| crystal | space group | case | theory | remark | result | experimental value |
|---|---|---|---|---|---|---|
| cubic SnCuMg | F$\bar{4}$3m | r2SCAN structure | PBEsol | - | ρ₀λ figure of merit in the constant-mean-free-path approximation 10.7 ×10⁻¹⁶ Ω m² | - |
| orthorhombic Si$_{2}$N$_{2}$O | Cmc2$_{1}$ | Zn incorporated on the Si sublattice, in its lowest form at each charge | HSEsol | the supercell may bias an open shell's anisotropy; not checked against measurements | strain derivative of the formation energy in charge state 0 under tensile biaxial strain in the (001) plane -113 meV/%; strain derivative of the defect formation energy under uniaxial tension along [100], charge state 0 -74 meV/% | - |
| amorphous In-Ga-Zn-O (In:Ga:Zn = 2:1:1) | - | O vacancy (charge +1; the missing O was bonded to 3 In and 1 Zn; nearest metals Zn at 1.9 Å, In at 2.0 Å, In at 2.4 Å, In at 2.7 Å and Zn at 3.5 Å) | r²SCAN | not checked against measurements; a learned potential made the glass; this form is never the stable one in HSE06 | RMS field spread σ$_{B}$ of the whole In, Ga and H EPR hyperfine pattern about its center of gravity 213.2 mT; standard deviation of the full EPR spectrum due to In, Ga and H hyperfine splittings excluding the largest-contributing nucleus 13.6 mT; participation ratio P of the spin distribution (~170-atom cell, whole cell = 1) 0.061 | - |
| gaseous AlMe(OH2) | - | name: aqua(methyl)aluminium | CCSD(T)//ωB97X-D3(BJ) | not checked against measurements; more diffuse functions might bind the anion more; the ion is at best metastable; a dipole-bound anion wouldn't show in this basis | adiabatic EA (anion relaxes to weakly associated fragments) 0.02 eV | - |
| GaN (wurtzite), Li content 8.33% and Nb content 8.33% of cation sites | - | stress-free, one quasi-random Ga40Li4Nb4N48 cell, single domain | HSE06 | the same calculation in r2SCAN+rVV10 missed its lab check | piezoelectric strain coefficient d$_{33}$ 3.6 pm/V; piezoelectric strain coefficient d$_{31}$ -1.7 pm/V; piezoelectric strain coefficient d$_{15}$ -2.4 pm/V; effective thin-film piezoelectric constant d33,f, clamped in plane, along c 2.52 pm/V | - |
| a shorted capacitor of polar (Pca21) Hf0.5Zr0.5O2 (001) between Mo(110) electrodes | - | 8 cation planes thick, ordered alloy, bcc Mo strained to fit the film, abrupt single-domain model, polarization counted from cubic fluorite, with 1 O added for each outermost cation at its top interface, polarized toward the top interface, planes counted from the interface that the polarization points away from | r2SCAN+rVV10 | not checked against measurements | average cation Bader charge in cation layer 1 2.45 e; average cation Bader charge in cation layer 2 2.67 e; average cation Bader charge in cation layer 3 2.67 e; average cation Bader charge in cation layer 4 2.67 e; average cation Bader charge in cation layer 5 2.67 e; average cation Bader charge in cation layer 6 2.67 e | - |
| wurtzite CdS | P6$_{3}$mc | Ga incorporated on the Cd sublattice | DD-RSH-CAM + a hydrogenic model with r2SCAN's band mass | this method missed its lab check | (0/+1) CTL above the VBM 2.78 eV; (0/+1) CTL below the CBM 0.03 eV | CdS (P63mc): defect level below the conduction band = 33.1 meV (for Ga, donor), defect level below the conduction band = 0.03 eV (single crystal, for Ga, donor) |
| orthorhombic GeAsSe | Pnna | interstitial Cu atom | DD-RSH-CAM | not converged with the cell's size; a lower state may be missing; less sure for a partly filled d or f shell; this method missed its lab check | (-1/+1) CTL above the VBM 2.11 eV; (-1/+1) CTL below the CBM 0.37 eV | - |